1. additional H atom in a-TaC, one model cell, saddle point controlling the easiest unbounded migration path, neighbouring C (1.76 Å) and Ta (1.83, 1.92 Å), no ZPE: RPBE on rescaled r2SCAN geometries (remark: not checked against measurements; for H in metallic glasses such barriers are mostly above the measured ones; a learned potential made the glass) activation energy of permeation (per atom, from H2 gas) 1.12 eV, activation energy of diffusion 1.31 eV
2. additional F atom in a-Ru70Ta30, averaged over supercells, no ZPE correction: RPBE on rescaled r2SCAN geometries (remark: not checked against measurements; an unconverged hop may be higher; for H in metallic glasses such barriers are mostly above the measured ones; a learned potential made the glass) activation energy of permeation (per atom, from F2 gas) 0.52 eV
3. additional S atom in a-Ti35Al15N50, one cell, highest-energy saddle of the lowest-barrier percolating path, nearby atoms: N 1.69 Å, Ti 2.28 Å, Ti 2.31 Å, Ti 2.40 Å, ZPE omitted: PBEsol on rescaled r2SCAN geometries (remark: not checked against measurements; an unconverged hop may be higher; for H in metallic glasses such barriers are mostly above the measured ones; a learned potential made the glass) activation energy of permeation (per atom, from triplet S2 gas) 2.35 eV
4. additional N atom in a-Ta50N32O18, single amorphous cell, rate-limiting saddle of the minimum-barrier percolation path, nearby Ta at 1.98, 2.03, 2.08 and 2.13 Å, without ZPE correction: DFT (r2SCAN) (remark: not checked against measurements; an unconverged hop may be higher; exchange with the host's own atoms wasn't searched, and may be easier; for H in metallic glasses such barriers are mostly above the measured ones; a learned potential made the glass) activation energy of permeation (per atom, from N2 gas) 0.11 eV
5. additional C atom in a-Ta4N, single amorphous cell, rate-limiting saddle of the minimum-barrier percolation path, nearby Ta at 2.00, 2.04, 2.08 and 2.11 Å, without ZPE correction: DFT (r2SCAN) (remark: not checked against measurements; for H in metallic glasses such barriers are mostly above the measured ones; a learned potential made the glass) activation energy of permeation (per atom, from diamond) 1.04 eV, activation energy of diffusion 2.74 eV
6. an extra Ar atom in amorphous TiN, in one cell, at the highest saddle of the easiest endless path, with nearby atoms N 2.36, N 2.37, Ti 2.37, Ti 2.39, Ti 2.48, N 2.55, N 2.60, Ti 2.72 Å away, without zero-point energy: PBEsol on rescaled r2SCAN geometries (remark: not checked against measurements; for H in metallic glasses such barriers are mostly above the measured ones; a learned potential made the glass) activation energy of permeation (per atom, from Ar gas) 7.06 eV
7. an extra C atom in amorphous Ti35Al15N50, in one cell, at the highest saddle of the easiest endless path, with nearby atoms N 1.90, Ti 1.94, Ti 2.15, Ti 2.19 Å away, without zero-point energy: PBEsol on rescaled r2SCAN geometries (remark: not checked against measurements; for H in metallic glasses such barriers are mostly above the measured ones; a learned potential made the glass) activation energy of permeation (per atom, from diamond) 2.57 eV
8. an extra S atom in amorphous Ta4N5, in one cell, at the highest saddle of the easiest endless path, with nearby atoms N 1.60, Ta 2.45, Ta 2.47, Ta 2.66, Ta 2.92, Ta 3.12 Å away, without zero-point energy: PBEsol on rescaled r2SCAN geometries (remark: not checked against measurements; for H in metallic glasses such barriers are mostly above the measured ones; a learned potential made the glass) activation energy of permeation (per atom, from triplet S2 gas) 2.26 eV
9. an extra H atom in amorphous W2C, mean over cells, without zero-point energy: DFT (r2SCAN) (remark: not checked against measurements; for H in metallic glasses such barriers are mostly above the measured ones; a learned potential made the glass) activation energy of permeation (per atom, from H2 gas) 0.83 eV, activation energy of diffusion 0.89 eV
10. additional O atom in a-Ti38B25N37, one model cell, saddle point controlling the easiest unbounded migration path, neighbouring B (1.39 Å) and Ti (1.92, 1.99 Å), no ZPE: RPBE on rescaled r2SCAN geometries (remark: not checked against measurements; a cell of the glass isn't fully settled; the settled glass's own saddles weren't calculated, which makes the barrier unsure; for H in metallic glasses such barriers are mostly above the measured ones; a learned potential made the glass) activation energy of permeation (per atom, from triplet O2 gas) -1.39 eV, activation energy of diffusion 2.56 eV
11. additional F atom in a-Ti47N33O20, single supercell, highest TS on the easiest percolation path, d(Ti) = 1.94, 1.97, 2.01 Å, w/o ZPE: RPBE on rescaled r2SCAN geometries (remark: not checked against measurements; the glass itself settled at a saddle, which makes this unsure; for H in metallic glasses such barriers are mostly above the measured ones; a learned potential made the glass) activation energy of permeation (per atom, from F2 gas) -1.52 eV
12. additional F atom in a-Ta50Si20N30, in one cell, at the highest saddle of the easiest endless path, with nearby atoms Ta 2.11, Ta 2.17, N 2.31, N 2.37, Ta 2.40, Ta 2.48, Ta 2.65 Å away, without zero-point energy: PBEsol on rescaled r2SCAN geometries (remark: not checked against measurements; for H in metallic glasses such barriers are mostly above the measured ones; a learned potential made the glass) activation energy of permeation (per atom, from F2 gas) -0.90 eV
13. additional F atom in a-Ru72B28, in one cell, at the highest saddle of the easiest endless path, with nearby atoms B 1.89, Ru 2.11, Ru 2.22, Ru 2.27, Ru 2.28 Å away, without zero-point energy: RPBE on rescaled r2SCAN geometries (remark: not checked against measurements; for H in metallic glasses such barriers are mostly above the measured ones; a learned potential made the glass) activation energy of permeation (per atom, from F2 gas) 1.93 eV
14. an extra F atom in amorphous Ir45Ta55, in one cell, at the highest saddle of the easiest endless path, with nearby atoms Ta 2.03, Ta 2.12, Ta 2.15, Ta 2.40 Å away, without zero-point energy: DFT (r2SCAN) (remark: not checked against measurements; for H in metallic glasses such barriers are mostly above the measured ones; a learned potential made the glass) activation energy of permeation (per atom, from F2 gas) -0.46 eV